Calculated properties

- trigonal HfTa3Mn8 (space group P3m1, #156): r2SCAN net magnetic moment μ 0.44 μB per atom
- cubic Mn3B7O13Cl: r²SCAN+U net magnetic moment μ 0.00 μB per atom
- hexagonal LiFe6Ge6 (space group P6/mmm, #191): r2SCAN net magnetic moment μ 0.00 μB per atom
- triclinic FeSnF6 (space group P-1, #2): r²SCAN+U net magnetic moment μ 0.00 μB per atom
- tetragonal Sr4Ag (space group I4/m, #87): r2SCAN net magnetic moment μ 0.03 μB per atom
- triclinic CePt5Sb (space group P-1, #2): r2SCAN net magnetic moment μ 0.00 μB per atom
- YTi3Fe8 (space group R3m): r2SCAN net magnetic moment μ 1.13 μB per atom
- Sr2BiFeO6 (space group P21/c): r²SCAN+U net magnetic moment μ 0.00 μB per atom